Q: What does HSE06 hybrid DFT give for an O vacancy close to the o-HfO2(100)/a-SiO2 heterointerface (4.6 Å into the amorphous SiO2 from interface 2, at a site bonded to 2 Si, Fermi level at the VBM of orthorhombic HfO2, against O2 molecules) (remark: one site in one model; not checked against measurements)?
A: The formation energy (charge +1) is 4.48 eV and the formation energy (charge 0) is 5.23 eV.